{"formula": "TiSiP", "sg": "P4/nmm", "case": "+1% uniaxial strain along [110]", "xc": "PBEsol", "electronic DOS in a window of about ±0.2 eV centered on the Fermi energy [states/eV per atom]": 0.359, "energy relative to the unstrained structure [meV per atom]": 1.444, "longitudinal stress in uniaxial tension (+) or compression (−) [GPa]": 3.300}